DFT results

r²SCAN run on Sr2Ge2TeO9 (I222) finished: formation energy from the elements = -2.08 eV atom⁻¹
HSE06 run on BiCl2F (Pnma) finished: theoretical energy gap = 4.01 eV
r²SCAN run on CaPb2PdO6 (Cmmm) finished: light transmittance τ_v of a layer of thickness 200 nm under daylight illumination = 4 %
rev-vdW-DF2 run on Ca(OCN)2 (Immm) finished: formation energy from the elements = -1.18 eV atom⁻¹
r²SCAN, of the electrons alone, at long wavelengths run on SrBiO2Cl (Cmcm) finished: real part of the refractive index = 1.970, Δn = 0.167
the Bethe-Salpeter equation (on r²SCAN's bands) run on Mo2PoO8 (P-3m1) finished: S_1 exciton binding energy (BSE) = 1.192 eV, ΔE_ST = 494.3 meV
r²SCAN run on Ra(ClO2)2 (C2/m) finished: theoretical energy gap = 3.20 eV
r²SCAN+rVV10 run on Cs2SrCl4 (I4/mmm) finished: density ρ = 3.74 g/cm3, energy relative to competing phases = 134 meV per atom, cohesive energy E_c = 3.72 eV atom⁻¹